Computed values

At the AM05 level, L12 CoPt3 shows an enthalpy of formation of -0.06 eV atom⁻¹. At the rev-vdW-DF2 level, ilmenite-type MgGeO3 [R-3] shows an enthalpy of formation of -2.35 eV atom⁻¹. Experiment gives MgGeO3 (phase not stated) a formation enthalpy of -1208.3 kJ/mol, or -2.5046 eV/atom (298 K). At the PET-OMAD-S+D3(BJ) (machine-learned potential) level, MgCd3Zn2Te6 [P3m1] shows an enthalpy of formation of -0.35 eV atom⁻¹. According to HSE06 hybrid DFT, the platinum nickel germanide PtNi3Ge2 [P4mm] (remark: doubtful: it includes the strain energy of another functional's geometry) has an enthalpy of formation of -0.41 eV atom⁻¹. At the PET-OMat-S (machine-learned potential) level, Ni2AgSn2 [P3m1] shows an enthalpy of formation of -0.15 eV atom⁻¹. According to rev-vdW-DF2, the Y-Au-Ir compound Y2AuIr [Fm-3m] has an enthalpy of formation of -0.87 eV atom⁻¹. According to r2SCAN meta-GGA, Na4SrCS [P-6m2] has an enthalpy of formation of -0.02 eV atom⁻¹. At the LAK level, lead ferrotantalate [Pmm2] (remark: not the ground state; doubtful: it includes the strain energy of another functional's geometry) shows an enthalpy of formation of -2.21 eV atom⁻¹. At the r2SCAN meta-GGA level, the Ti-Cr-Mo compound Ti2CrMo [P4/mmm] shows an enthalpy of formation of 0.00 eV atom⁻¹. At the WC level, the rubidium indium bismuth chloride Rb2InBiCl6 [Fm-3m] shows an enthalpy of formation of -1.38 eV atom⁻¹. According to r2SCAN meta-GGA, Cs2SnBrCl3I2 [Aem2] has an enthalpy of formation of -1.54 eV atom⁻¹. At the WC level, the magnesium lead zinc telluride MgPb2ZnTe4 [I-4] (remark: doubtful: it includes the strain energy of another functional's geometry) shows an enthalpy of formation of -0.32 eV atom⁻¹.